Computed values

vanadium antimonate (VSbO₄) (Cc, no. 9); r2SCAN meta-GGA; electronic permittivity 6.93
AsTeI (C2/m); r2SCAN+rVV10, averaged at 300 K; mean hole mass 0.98 mₑ
Al₄Ge₄Sr₃ (Immm, no. 71); r2SCAN meta-GGA; net moment 0.0 μB/atom
YHg (Pm-3m); r2SCAN meta-GGA; phonon-limited resistivity at 300 K along the best direction in r2SCAN 31.93 μΩ cm
As₂Cu₄K (R3̄m, no. 166); GGA-PBEsol; energy of formation -0.2 eV/atom
delafossite CuO₂Y (R3̄m, no. 166), temperature: 300, grain: 20; Boltzmann equation in r2SCAN; mean lattice thermal conductivity at 300 K by the Boltzmann equation in r2SCAN 20.07 W/(m K); lattice thermal conductivity in its worst direction at 300 K by the Boltzmann equation in r2SCAN 18.30 W/(m K); ratio of the best direction's lattice thermal conductivity to the worst's at 300 K by the Boltzmann equation in r2SCAN 1.29; mean width of the phonons, as a share of their frequency, at 300 K by the Boltzmann equation in r2SCAN 1.8 %; share of the lattice thermal conductivity that is tunnelling between modes at 300 K by the Boltzmann equation in r2SCAN 1 %; lattice thermal conductivity in r2SCAN at 300 K in grains of 20 nm 5.2 W/(m K)
LiUO2(BO3) (P1); GGA-PBEsol; density 5.82 g/cm³
B₄MoTi (P6/mmm, no. 191); r2SCAN meta-GGA; energy of formation -0.7 eV/atom
BaMg₂P₂ (P3̄m1, no. 164); r2SCAN meta-GGA; density 3.28 g/cm³; energy above competing phases -116 meV/atom; cohesive energy 3.58 eV/atom
BeNi₄Y (P6̄m2, no. 187); r2SCAN+rVV10; net moment 0.0 μB/atom
Li17Sr6Si7 (Fm-3m); r2SCAN meta-GGA; net moment 0.0 μB/atom
AlGaZnZr (Pmmm, no. 47); phonons alone in r2SCAN, at 300 K; mean free path of electrons at 300 K in r2SCAN 21.8 nm
H₆K₂RuSn (Fm3̄m, no. 225); a calculation of effective masses (r2SCAN on HSE06's structure, without spin-orbit coupling); distance from the holes' edge to the other spin's 0.00 eV; mean mass of the heavier carrier in r2SCAN 0.52 mₑ
ITaTe₄ (P1̄, no. 2); r2SCAN+D4; energy of formation -0.3 eV/atom
B₂CaS₄ (R3c, no. 161); r2SCAN meta-GGA; energy of formation -1.0 eV/atom
Se5S (P2/c); HSE06 hybrid DFT; theoretical least direct gap 1.25 eV